## clean (0001) facet of Ru, reaction SiMe3Cl → SiC2H6* + CH3* + Cl* (SiMe3Cl = chlorotrimethylsilane), 1.01 nm² cell
rev-vdW-DF2//r2SCAN+rVV10 results
remark: not checked against measurements; other bonds change too
annealed-surface reaction energy, separated reactants to adsorbed products: -2.13 eV

## clean (110) facet of Mo, reaction ZnEt2 → ZnEt* + Et* (ZnEt2 = diethylzinc) at a full inhibitor layer of (dimethylamino)trimethylsilane (bound by SiMe3(NMe2) → SiC5H14N* + ½ H2; 2.0 per nm²), 1.54 nm² cell
r2SCAN+rVV10 results
remark: not checked against measurements; the inhibitors move aside, over an unknown barrier
reaction energy from the separated reactants to the adsorbed products: -1.85 eV